Task: estimate the transition-state theory on r²SCAN+rVV10 with rev-vdW-DF2's prefactor result for a single Zn atom adsorbed on the bare (001) surface of W$_2$N in the tetragonal β-Mo$_2$N structure (remark: this method missed its lab check on barriers; the slab's magnetism may be an artefact; the surface is metastable, as it has a lower form).
Answer: rate constant k$_{hop}$(25 °C) per path, second easiest direction 0.26 s⁻¹, rate constant k$_{hop}$(100 °C) per path, second easiest direction 170 s⁻¹, rate constant k$_{hop}$(250 °C) per path, second easiest direction 270000 s⁻¹ and rate constant k$_{hop}$(400 °C) per path, second easiest direction 1.6e+07 s⁻¹

Q: What does transition-state theory on PBEsol with r²SCAN+rVV10's prefactor give for a single Ag atom adsorbed on clean InP(110) (remark: the same calculation in r2SCAN+rVV10 missed its lab check on barriers)?
A: The rate constant k$_{hop}$(25 °C) per path, second easiest direction is 0.0077 s⁻¹, the rate constant k$_{hop}$(100 °C) per path, second easiest direction is 5.6 s⁻¹, the rate constant k$_{hop}$(250 °C) per path, second easiest direction is 10000 s⁻¹ and the rate constant k$_{hop}$(400 °C) per path, second easiest direction is 660000 s⁻¹.

Task: estimate the transition-state theory on PBEsol with r²SCAN+rVV10's prefactor result for a single Cl atom adsorbed on clean GaN(10-10) (remark: the same calculation in r2SCAN+rVV10 missed its lab check on barriers).
Answer: rate constant k$_{hop}$(25 °C) per path, second easiest direction 2.9e-11 s⁻¹, rate constant k$_{hop}$(100 °C) per path, second easiest direction 1.4e-06 s⁻¹, rate constant k$_{hop}$(250 °C) per path, second easiest direction 0.30 s⁻¹ and rate constant k$_{hop}$(400 °C) per path, second easiest direction 270 s⁻¹

Q: What does transition-state theory on HSE06//r²SCAN+rVV10 with r²SCAN+rVV10's prefactor give for a single In adatom on bare Ge(100), with buckled dimers (p(2×2)) (remark: the same calculation in r2SCAN+rVV10 missed its lab check on barriers; may depend on the cell and k-mesh)?
A: The rate constant k$_{hop}$(25 °C) per path, second easiest direction is 1.6e+08 s⁻¹, the rate constant k$_{hop}$(100 °C) per path, second easiest direction is 1.1e+09 s⁻¹, the rate constant k$_{hop}$(250 °C) per path, second easiest direction is 9.8e+09 s⁻¹ and the rate constant k$_{hop}$(400 °C) per path, second easiest direction is 3.3e+10 s⁻¹.

Task: estimate the transition-state theory on RPBE with r²SCAN+rVV10's prefactor result for an isolated S adatom on the clean (010) surface of NiSi (space group Pnma, shortest axis b) (remark: the same calculation in r2SCAN+rVV10 missed its lab check on barriers; probably depends on the cell's size; the thin slab distorts; the surface is metastable, as it has a lower form).
Answer: rate constant k$_{hop}$(25 °C) per path, second easiest direction 8e-07 s⁻¹, rate constant k$_{hop}$(100 °C) per path, second easiest direction 0.0049 s⁻¹, rate constant k$_{hop}$(250 °C) per path, second easiest direction 100 s⁻¹ and rate constant k$_{hop}$(400 °C) per path, second easiest direction 25000 s⁻¹

Q: What does transition-state theory on PBEsol give for a single antimony atom on the (110) face of rhodium (remark: the same calculation in r2SCAN+rVV10 missed its lab check on barriers)?
A: The rate constant k$_{hop}$(25 °C) per path, second easiest direction is 2.5e-14 s⁻¹, the rate constant k$_{hop}$(100 °C) per path, second easiest direction is 4e-09 s⁻¹, the rate constant k$_{hop}$(250 °C) per path, second easiest direction is 0.0033 s⁻¹ and the rate constant k$_{hop}$(400 °C) per path, second easiest direction is 6.4 s⁻¹.

Q: What does transition-state theory on RPBE with r²SCAN+rVV10's prefactor give for a single Ti atom adsorbed on the Cu(110) surface at a biaxial tensile strain of 3% (remark: not checked against measurements; the adatom is metastable, as it's lower once it enters or rearranges the surface)?
A: The rate constant k$_{hop}$(25 °C) per path, second easiest direction is 1.3e-10 s⁻¹, the rate constant k$_{hop}$(100 °C) per path, second easiest direction is 4.1e-06 s⁻¹, the rate constant k$_{hop}$(250 °C) per path, second easiest direction is 0.55 s⁻¹ and the rate constant k$_{hop}$(400 °C) per path, second easiest direction is 380 s⁻¹.

Q: What does transition-state theory on r²SCAN+rVV10 with rev-vdW-DF2's prefactor give for a single Si adatom on bare RuO2(110) (remark: this method missed its lab check on barriers; the slab's magnetism may be an artefact)?
A: The rate constant k$_{hop}$(25 °C) per path, second easiest direction is 2.5e-13 s⁻¹, the rate constant k$_{hop}$(100 °C) per path, second easiest direction is 2.9e-08 s⁻¹, the rate constant k$_{hop}$(250 °C) per path, second easiest direction is 0.016 s⁻¹ and the rate constant k$_{hop}$(400 °C) per path, second easiest direction is 26 s⁻¹.